Computed values

r²SCAN gives an Cr atom dissolved interstitially in amorphous InGaZnO₄ (total cell charge +3, mean over cells of the lowest-energy site) (remark: a learned potential made the glass) a Bader charge on the Cr atom of 1.85 e and a total magnetic moment of 3 μ_B.